triclinic ReMgO3 (P-1), spin polarisation off; r2SCAN+U; calculated density: 8.19 g/cc
monoclinic La2Sr3Sb4 (P21/c); r2SCAN; calculated density: 5.39 g/cc; energy above the convex hull of competing phases: 33 meV atom⁻¹; atomization energy per atom: 3.97 eV per atom
VFe (Fd-3m); OFR2; calculated density: 7.55 g/cc; electronic DOS g(EF): 0.45 per eV per atom
monoclinic WInO3 (C2/c); r2SCAN; calculated density: 8.44 g/cc; energy above the convex hull of competing phases: 53 meV atom⁻¹; atomization energy per atom: 5.61 eV per atom
trigonal FeScAs2 (P3m1); r2SCAN; calculated density: 4.92 g/cc; energy above the convex hull of competing phases: 308 meV atom⁻¹; atomization energy per atom: 4.15 eV per atom; electronic DOS g(EF): 0.06 per eV per atom
cubic Fe2Mg3NaH12 (Pn-3m); r2SCAN; calculated density: 2.67 g/cc; energy above the convex hull of competing phases: 62 meV atom⁻¹; atomization energy per atom: 2.64 eV per atom
orthorhombic GaInGe2Te (Imma); r2SCAN+rVV10; calculated density: 5.45 g/cc; atomization energy per atom: 3.38 eV per atom; electronic DOS g(EF): 0.054 per eV per atom
triclinic RuCu2O6 (P1); r2SCAN; calculated density: 5.14 g/cc; energy above the convex hull of competing phases: 64 meV atom⁻¹; atomization energy per atom: 4.16 eV per atom; electronic DOS g(EF): 0.26 per eV per atom
rhombohedral Au2Mo4Ca (R3m); r2SCAN; calculated density: 10.37 g/cc; energy above the convex hull of competing phases: 293 meV atom⁻¹; atomization energy per atom: 4.53 eV per atom; electronic DOS g(EF): 0.59 per eV per atom
orthorhombic RhOSe (Iba2); r2SCAN+rVV10; calculated density: 7.72 g/cc; energy above the convex hull of competing phases: 165 meV atom⁻¹; atomization energy per atom: 4.39 eV per atom; electronic DOS g(EF): 0.49 per eV per atom
rhombohedral Be8Co2MgSi (R3m); r2SCAN; calculated density: 3.81 g/cc; energy above the convex hull of competing phases: 54 meV atom⁻¹; atomization energy per atom: 4.01 eV per atom
Zn6Mn2As2Te5 (P42/nmc); r2SCAN+rVV10; calculated density: 5.64 g/cc; energy above the convex hull of competing phases: 16 meV atom⁻¹; atomization energy per atom: 2.84 eV per atom
orthorhombic Sn2NbLa (Pmmm); r2SCAN; calculated density: 7.20 g/cc; energy above the convex hull of competing phases: 78 meV atom⁻¹; atomization energy per atom: 4.75 eV per atom; electronic DOS g(EF): 0.75 per eV per atom
tetragonal GaGeF7 (P42/mmc); r2SCAN+rVV10; calculated density: 3.27 g/cc; energy above the convex hull of competing phases: 108 meV atom⁻¹; atomization energy per atom: 4.11 eV per atom
tetragonal Mg2Y2BaC3 (P4mm); r2SCAN; calculated density: 3.51 g/cc; energy above the convex hull of competing phases: 156 meV atom⁻¹; atomization energy per atom: 4.74 eV per atom; electronic DOS g(EF): 0.54 per eV per atom
HgNiO2 (P63/mmc); r2SCAN+U; calculated density: 9.34 g/cc; energy above the convex hull of competing phases: 13 meV atom⁻¹
tetragonal WTlO3 (I41/a); r2SCAN+U; calculated density: 9.78 g/cc; energy above the convex hull of competing phases: 40 meV atom⁻¹; electronic DOS g(EF): 0.19 per eV per atom
Mo3Al4B2 (Cmmm); r2SCAN; calculated density: 6.03 g/cc; energy above the convex hull of competing phases: 73 meV atom⁻¹; atomization energy per atom: 5.22 eV per atom; electronic DOS g(EF): 0.37 per eV per atom
TlSe-type InGaTe2 (I4/mcm); r2SCAN+rVV10; calculated density: 6.12 g/cc; energy above the convex hull of competing phases: 79 meV atom⁻¹; atomization energy per atom: 3.02 eV per atom; electronic DOS g(EF): 0.05 per eV per atom
monoclinic WBa2S5 (C2/m); r2SCAN; calculated density: 4.59 g/cc; energy above the convex hull of competing phases: 142 meV atom⁻¹; atomization energy per atom: 4.78 eV per atom
orthorhombic InAg2Ge (Cmcm); r2SCAN; calculated density: 8.19 g/cc; energy above the convex hull of competing phases: 39 meV atom⁻¹; atomization energy per atom: 3.01 eV per atom; electronic DOS g(EF): 0.23 per eV per atom
monoclinic Ir2AgO5 (P2/m); r2SCAN; calculated density: 10.46 g/cc; atomization energy per atom: 4.68 eV per atom; electronic DOS g(EF): 0.555 per eV per atom
monoclinic ZnBaSbTe4 (P21/c); r2SCAN; calculated density: 5.20 g/cc; energy above the convex hull of competing phases: 57 meV atom⁻¹; atomization energy per atom: 2.93 eV per atom
monoclinic Ga2CaGeN4 (Pc), spin polarisation off; r2SCAN; calculated density: 5.08 g/cc; atomization energy per atom: 4.50 eV per atom